Calculated properties

Calculations on MnP-type PdGe [Pnma] (+2% biaxial strain in the (010) plane, other dimensions held) with optB88-vdW yield a calculated energy band gap of 0.00 eV.